HSE predicts that ordered PbSn4Se0.5S0.5Te4 [Cmmm] (remark: doubtful: it includes the strain energy of another functional's geometry) has an E_mix (ref. PbSn4SeTe4 and PbSn4STe4, both I4/mmm) of -0.067 meV per atom.